Simulation summary

[DFT-r2SCAN] W8AlB3 (P422, no. 89): density of states within about 0.4 eV of the Fermi energy = 0.538 states/eV per atom, highest phonon frequency at q = 0 for the cell used in the calculation = 587.2 cm⁻¹
[r2SCAN+rVV10] OsTlOCl4 (C2/m, no. 12), (100) biaxial strain, ε_∥ = +3%, ε_⊥ = 0: mean nearest-neighbour (NN) spacing = 2.337 angstrom, minimum distance from Os to its nearest neighbors = 1.896 angstrom, maximum first-shell bond length around osmium = 1.896 angstrom
[DFT-HSE06] AgZn2Ga (R3m): cell volume per atom = 16.5 Å3/atom
[TPSSh] CuAgIn2Se2Te2 (P1, no. 1), +0.75% shear deformation between [010] and [100]: computed direct gap E_g,dir = 0.620 eV
[DFT-PBEsol] BaTaBiO6 (P312) (remark: without LO-TO splitting): highest optical phonon frequency at Γ = 693 cm⁻¹
[DFT-PBEsol] ZrMoNbN3 (P3m1, no. 156): cell volume per atom = 10.7 Å3/atom
[DFT (LDA)] Ag2Al2SO3 (Pc): energy of mixing ΔE_mix (reference states: AgAlO2 and AgAlS2, both in space group Pna21) = -2.021 meV per atom
[DFT-r2SCAN] Al3N2Sb (P3m1, no. 156) (remark: doubtful): density of states within about 0.4 eV of the Fermi energy = 0.185 states/eV per atom
[PBEsol+DMFT] V2Rh3 (Immm, no. 71): computed VBM–CBM gap = 0.00 eV
[rVV10] Au2BrI (P-421m, no. 113), +1% [110] uniaxial strain, lateral dimensions fixed: elastic strain energy = 0.272 meV per atom, stress along the uniaxial loading direction (positive for tension) = 0.278 GPa
[vdW-DF3-opt2] Cu2AgZn (P4/mmm): density of states within about 0.2 eV of the Fermi energy = 0.288 states/eV per atom
[DFT-PBEsol] CuAlSTe (Cc, no. 9), +1% (001) biaxial strain (remark: doubtful): average electronic part of the relative permittivity = 8.835, static refractive index n(0) averaged over directions = 2.972
[DFT-PBEsol] Ga5AlAs6 (C222, no. 21) (remark: without LO-TO splitting): highest optical phonon frequency at Γ = 357 cm⁻¹
[DFT (LDA)] Rb2GaScO4 (P2/m, no. 10): hole effective mass (harmonic mean over directions) = 1.169 m0
[DFT-PBEsol] Si7C (Amm2, no. 38), +1.12% shear deformation between [100] and [001]: density of states within about 0.2 eV of the Fermi energy = 0.114 states/eV per atom, elastic strain energy = 0.500 meV per atom, shearing stress = 0.824 GPa
[vdW-DF] InGaAl2N4 (P-42m, no. 111), -1% (001) biaxial strain: elastic strain energy = 1.660 meV per atom, average in-plane normal stress (+ tensile, − compressive) = -2.135 GPa
[WC] Au2NiGa (P4/mmm, no. 123), in the unit cell of Ir2NiGa: magnetic moment per atom = 0.00 μB/atom
[TASK] SnBi4Se7 (P-3m1): electron band mass = 0.22 m0
[MACE-MPA-0 (machine-learned potential)] Mg3Cu2Se5 (R-3m): bulk modulus = 67 GPa
[DFT-HSE06] WMnRuAl (F-43m, no. 216): ν_VRH = 0.252, polycrystalline longitudinal sound velocity = 6.566 km/s, aggregate shear-wave velocity V_S = 3.783 km/s, θ_D from the mean sound velocity = 528.7 K
[DFT-PBEsol] MgSb4O8 (P-1, no. 2): electron band mass = 0.73 m0
[DFT-PBEsol] RbAgZnO2 (I4mm, no. 107) (remark: without LO-TO splitting): highest optical phonon frequency at Γ = 782 cm⁻¹
[DFT-HSE06] Fe5Co (P-62m, no. 189): cell volume per atom = 9.6 Å3/atom
[DFT-PBEsol] HfAuZn4 (P6/mmm, no. 191) (remark: without LO-TO splitting): highest optical phonon frequency at Γ = 227 cm⁻¹
[DFT-HSE06] MoNi5 (Cmmm), at 8 GPa (remark: without LO-TO splitting): highest optical phonon frequency at Γ = 294 cm⁻¹
[B1WC] B3PAsSb (Imm2, no. 44): computed direct gap E_g,dir = 1.370 eV
[optB88-vdW+U] InVO2 (R-3m, no. 166), +4.5% shear deformation between [0001] and [1-100]: density of states within about 0.2 eV of the Fermi energy = 0.097 states/eV per atom, spin polarisation of the electronic states near the Fermi level = 1.98 %, max. atomic spin moment m_s = 1.881 μB
[N12] Al3As2Bi (Imm2, no. 44): θ_D from the mean sound velocity = 304.8 K
[DFT-HSE06] In2Al5As6Sb (R3m), -0.75% biaxial strain in the (0001) plane: computed direct gap E_g,dir = 0.370 eV
[DFT-r2SCAN] Ag2AcLaSe4 (P2/m, no. 10): electron band mass = 0.21 m0
[DFT-PBEsol] CsLaS2 (P63/mmc, no. 194): cell volume per atom = 31.4 Å3/atom
[DFT-r2SCAN] Sr2Ag2S2Se (C2/m, no. 12): static dielectric constant = 12.2